With HSE06 hybrid DFT, we obtain for a neutral vacancy on the Hg sublattice (V(Hg)) in Hg4SSeTe2 (space group I-42m) (supercell size: 32 atoms) a calculated gap between filled and empty levels of 0.000 eV.

Calculations on NaBaIrH6 (space group F-43m) with HSE06+SOC yield a calculated widest gap near the Fermi level of 4.197 eV and a calculated gap between filled and empty levels of 4.197 eV.

Calculations on the tetragonal BaFe2As2 (101) surface (space group I4/mmm) (3.7 Å thick film) with MACE-MPA-0 (machine-learned potential) yield a surface energy of 0.9 J/m².

Calculations on Sc at the Y position (Sc(Y)) in 2H-YCuO2 (substitution level 1/8) with HISS yield a calculated widest gap near the Fermi level of 4.465 eV and a calculated gap between filled and empty levels of 4.465 eV. In experiments on undoped YCuO2 (phase not stated), the optical gap is 3.5 eV.

Calculations on ordered Mg0.25Cd0.75B2 (space group P6/mmm) with WC yield a density of states within about 0.4 eV of the Fermi level of 0.224 states/eV per atom.

With DFT (PBEsol), we obtain for the Mg3SeTe2 (010) surface (space group Cc) (6.7 Å thick film) a surface energy of 0.4 J/m².

With r2SCAN meta-GGA, we obtain for the (100) surface of ThCo2P2 (space group P4/nmm) (4.0 Å film) a largest spin moment on one atom of 0.000 μB.

Calculations on TaPd2Cu (space group I4/mmm) with DFT-LDA yield a density of states within about 0.2 eV of the Fermi level of 0.523 states/eV per atom and a mean Fermi velocity of 2.755 10⁵ m/s.

With PET-OMAD-S (machine-learned potential), we obtain for LaIrSn3 (space group I4mm) a volume of 25 Å³ per atom.

With SCAN+rVV10, we obtain for Cd substituting for Ru in B2 RuAl (space group Pm-3m) (1 in 16) (remark: doubtful: it includes the strain energy of another functional's geometry) a substitution energy of 1.0 eV.

Calculations on a neutral H interstitial (H(i)) in AsP3 (space group R3) (arsenic-rich, 36 atoms/cell) with SCAN+rVV10 (remark: doubtful: it includes the strain energy of another functional's geometry) yield a formation energy of 0.9 eV.

Calculations on V5Ni (space group Cmmm) with DFT-LDA yield a calculated band gap of 0.0 eV.

With r2SCAN+SOC, we obtain for the (11-20) surface of Mo2C (space group R-3m) (8.9 Å film) a work function of 4.0 eV. As measured, Mo2C (phase not stated) has a work function of 4.74 eV.

With PET-MAD-S 1.6 (machine-learned potential), we obtain for neutral Mo on the Ta site (Mo(Ta)) (next to 2 Mo and 6 W) in Ta3W3Mo2 (space group P-1) (32-atom host supercell, chemical potentials taken from the elemental phases) a formation energy of 0.2 eV.

With HSE12, we obtain for a (001) film of Pt6Cu5Sb (about 12 Å thick (on the ordered crystal's own axes)) a work function of 5.0 eV.

Calculations on ZrTiCo2Ni12 (space group I4/mmm) with r2SCAN meta-GGA yield a net magnetic moment of 0.5 μB per atom.

Calculations on Sb3TeSe (space group P2/m) with PET-MAD-S 1.6 (machine-learned potential) (remark: doubtful: it relaxed to a cell whose proportions differ from the given one's by over 8%) yield a transverse speed of sound in a polycrystal of 1.618 km/s and an elastic Debye temperature of 173.8 K.

Calculations on the (10-10) surface of NiZn2Al6 (space group P-62m) (6.0 Å film) with DFT (PBEsol) yield a work function of 4.5 eV.

With PET-OMat-S (machine-learned potential), we obtain for a neutral vacancy on the Ge sublattice (V(Ge)) in FeGe2 (space group P42/mnm) (germanium-rich, 24 atoms/cell) a formation energy of 2.5 eV.

Calculations on Se at the Te position (Se(Te)) (next to 2 In, 1 La and 3 Sr) in Sr2LaInTe4 (space group P2/m) (substitution level 1/16) with HISS yield a calculated widest gap near the Fermi level of 0.603 eV and a calculated gap between filled and empty levels of 0.603 eV.

Calculations on a neutral vacancy on the Hf sublattice (V(Hf)) (next to 2 Al and 8 Ge) in Hf4AlGe7 (space group C2) (supercell size: 48 atoms) with MS-PBEl yield a density of states within about 0.4 eV of the Fermi level of 0.273 states/eV per atom.

With rev-vdW-DF2, we obtain for RbPtO6I (space group P312) a calculated widest gap near the Fermi level of 2.188 eV and a calculated gap between filled and empty levels of 2.188 eV.

Calculations on neutral Te on the In site (Te(In)) in KInTe2 (space group I4/mcm) (supercell size: 32 atoms) with HSE12 (remark: doubtful) yield a calculated widest gap near the Fermi level of 0.503 eV and a calculated gap between filled and empty levels of 0.503 eV.

Calculations on a neutral Sn-on-Ti antisite (site 2 of 2) in ZrTi2SnS8 (space group P2/m) (24-atom cell, from the pure elements) with SCAN+rVV10 (remark: doubtful: it includes the strain energy of another functional's geometry) yield a formation energy of 3.6 eV.

With r2SCAN meta-GGA, we obtain for a neutral Co vacancy in Co3Cu3Te8 (space group R-3m) (28-atom cell) a density of states within about 0.4 eV of the Fermi level of 0.501 states/eV per atom.

Calculations on ordered In0.25Al0.75Te (space group P63mc) with rVV10 yield a calculated widest gap near the Fermi level of 0.606 eV and a calculated gap between filled and empty levels of 0.606 eV.

Calculations on Cu2CdSiS2Te2 (space group Fmm2) with HSE06 hybrid DFT yield a calculated band gap of 1.2 eV.

Calculations on Mo2SSe2Te (space group Cm) with r2SCAN+D3(BJ) yield a volume of 21 Å³ per atom.

Calculations on a neutral La vacancy (site 2 of 2) in La6P5S (space group C2/m) (36-atom cell) with SG4 yield a density of states within about 0.4 eV of the Fermi level of 0.226 states/eV per atom.

With DFT (PBEsol), we obtain for V7Fe6 (space group R-3m) (remark: without LO-TO splitting) a highest zone-center phonon frequency of 402 cm⁻¹.

Calculations on La3Zn2Al (space group P4/mmm) with DFT (PBEsol) yield a lowest optical phonon at the zone centre (negative if imaginary) of 66.41 cm⁻¹.

Calculations on a neutral vacancy on the Pt sublattice (V(Pt)) (site 3 of 4) in Mg2RuPt9 (space group P4/mmm) (supercell size: 24 atoms) with HSE06 hybrid DFT yield a density of states within about 0.4 eV of the Fermi level of 0.583 states/eV per atom.